Computed values

Within LDA, a 2D sheet of Bi1 Ge1 Sb1 Te4 (P2_1/m) (layer count 1) is found to have a VBM depth below vacuum of 5.22 eV. Within RPBE, the (100) surface plane of tetragonal CdBaSbF (P4/nmm) (t<sub>film</sub> = 9.1 Å) is found to have a VBM depth below vacuum of 2.99 eV. Within PBE+D3, the (0001) surface plane of beta-Si<sub>3</sub>N<sub>4</sub> (P6<sub>3</sub>/m) (t<sub>film</sub> = 5.8 Å) is found to have a VBM depth below vacuum of 5.96 eV. The (010) surface plane of monoclinic Zn<sub>2</sub>Cd<sub>3</sub>S<sub>5</sub> (Cm) (t<sub>film</sub> = 8.1 Å) was studied in PBEsol, where its VBM depth below vacuum equals 6.11 eV.